First-principles data

Crystal  Symmetry  Theory  Result
Sr3Ca  C2/m  DFT (r2SCAN)  ρλ along the worst axis 49.0 ×10⁻¹⁶ Ω m²
V3SnC  Cmcm  DFT (r2SCAN)  ρλ along the worst axis 74.3 ×10⁻¹⁶ Ω m²
orthorhombic Pd5Sb  Cmmm  DFT (r2SCAN)  ρλ along the worst axis 14.3 ×10⁻¹⁶ Ω m²
rhombohedral Zn2Ni3P  R-3m  DFT (r2SCAN)  ρλ along the worst axis 15.7 ×10⁻¹⁶ Ω m²
orthorhombic CuIr2Ti3  Cmmm  DFT (r2SCAN)  ρλ along the worst axis 22.5 ×10⁻¹⁶ Ω m²
orthorhombic IrMg4Ca  Pmma  DFT (r2SCAN)  ρλ along the worst axis 31.6 ×10⁻¹⁶ Ω m²
monoclinic Ti3Y2Si4  P21/c  DFT (r2SCAN)  ρλ along the worst axis 30.2 ×10⁻¹⁶ Ω m²; charge-current spin polarization P_j 27 %
orthorhombic PdSi2P3  Imm2  DFT (r2SCAN)  ρλ along the worst axis 530 ×10⁻¹⁶ Ω m²